{"compound": "aqueous [Ta(H2PO2)(OH)4(H2O)]", "system": "octahedral, singlet, ligand bound by 1 O; ligand, in any protonation state: hypophosphite", "method": "ωB97M-V/SMD//B3LYP-D4 with no outer waters", "intrinsic atomic orbital charge on Ta [e]": 1.99, "intrinsic atomic orbital charge on the H2PO2 ligand [e]": -0.55, "mean intrinsic atomic orbital charge per hydroxide ligand [e]": -0.39, "intrinsic atomic orbital charge on the water ligand [e]": 0.10, "intrinsic atomic orbital charge on the most positive H [e]": 0.431}
{"compound": "[TaBr(OH)₄(H₂O)]⁰(aq)", "system": "geometry: distorted octahedral, multiplicity: 1", "method": "ωB97M-V/SMD//B3LYP-D4 with no outer waters", "intrinsic atomic orbital charge on Ta [e]": 1.89, "intrinsic atomic orbital charge on the Br ligand [e]": -0.62, "mean intrinsic atomic orbital charge per hydroxide ligand [e]": -0.36, "intrinsic atomic orbital charge on the water ligand [e]": 0.17, "intrinsic atomic orbital charge on the most positive H [e]": 0.441}
{"compound": "[Ta(C₂O₄)(OH)₃(H₂O)]⁰(aq)", "system": "distorted octahedral, singlet, ligand bound by 2 carboxyl O; ligand, in any protonation state: oxalate", "method": "ωB97M-V/SMD//B3LYP-D4 with no outer waters", "intrinsic atomic orbital charge on Ta [e]": 2.02, "intrinsic atomic orbital charge on the oxalate ligand [e]": -1.25, "intrinsic atomic orbital charge on the water ligand [e]": 0.19, "mean intrinsic atomic orbital charge per hydroxide ligand [e]": -0.32, "intrinsic atomic orbital charge on the most positive H [e]": 0.446}
{"compound": "[Ta(C₄H₄O₅)(OH)₃(H₂O)]⁰(aq)", "system": "distorted octahedral, singlet, ligand bound by 1 alcohol O and 1 carboxyl O, protonated at carboxyl O; ligand, in any protonation state: L-malate", "method": "ωB97M-V/SMD//B3LYP-D4 with no outer waters", "intrinsic atomic orbital charge on Ta [e]": 1.99, "intrinsic atomic orbital charge on the L-malate ligand [e]": -1.04, "mean intrinsic atomic orbital charge per hydroxide ligand [e]": -0.38, "intrinsic atomic orbital charge on the water ligand [e]": 0.18, "intrinsic atomic orbital charge on the most positive H [e]": 0.443}
{"compound": "aqueous [Ta(SO4)(OH)3(H2O)2]", "system": "distorted octahedral, singlet, ligand bound by 1 sulfuryl O; ligand, in any protonation state: sulfate", "method": "ωB97M-V/SMD//B3LYP-D4 with no outer waters", "intrinsic atomic orbital charge on Ta [e]": 2.02, "intrinsic atomic orbital charge on the SO4 ligand [e]": -1.36, "mean intrinsic atomic orbital charge per hydroxide ligand [e]": -0.32, "mean intrinsic atomic orbital charge per water ligand [e]": 0.15, "intrinsic atomic orbital charge on the most positive H [e]": 0.445}